Simulation summary

hydroxylated α-cristobalite SiO$_2$(101) (single silanols, 4.9 OH/nm²), gain peak (mostly the bend of OH bonded to Si) in the infrared difference spectrum (after less before, reacting groups only, field normal to the surface, 20 cm-1 line width) of the step O-H* + HfCp(NMe2)3 → O-Hf(NMe2)3* + CpH, lateral cell size 1.6 nm²
functional: r2SCAN+rVV10
remark: such values missed their lab check in r2SCAN+rVV10; the product may have lower forms
harmonic wavenumber: 1230 cm-1